DFT results

| formula | space group | system | theory | mean Fermi velocity v_F [×10⁵ m/s] |
|---|---|---|---|---|
| A15 Zr₃Au | - | r2SCAN structure | r²SCAN | 3.86 |
| NbNiAs₂ | Pnma, orthorhombic | r2SCAN structure, axes b < a < c | GGA-PBEsol | 3.51 |
| L10 PtZn | - | r2SCAN structure | r2SCAN+SOC | 11.9 |
| Ti₄P₃ | I4̄3d, cubic | r2SCAN structure | GGA-PBEsol | 2.93 |
| Hf3Cu4Ge2 | P-62m | r2SCAN structure | r2SCAN+SOC | 3.38 |
| HfAu₃ | Pmmn, orthorhombic | r2SCAN structure, axes a < c < b | HSE | 7.50 |
| CaRu₂P₂ | I4/mmm, tetragonal | r2SCAN structure | LAK | 6.83 |
| LaNiAsO | P4/nmm | r2SCAN structure | r2SCAN+SOC | 5.14 |